Computed values

ωB97X-D3(BJ) run on gas-phase ligand exchange Cu(iPr-amd) + Al(N(CH3)2)3 → Cu(N(CH3)2) + Al(N(CH3)2)2(iPr-amd), iPr-amd: N,N'-diisopropylacetamidinate finished: Cu-N distance (new bond in the first product) = 1.83 Å, Cu-N Mayer bond order (new bond in the first product) = 0.94, Hirshfeld charge on the Cu in the first product = 0.36 e, Al-N distance (new bond in the second product) = 1.94 Å, Al-N Mayer bond order (new bond in the second product) = 1.38, Hirshfeld charge on the Al in the second product = 0.49 e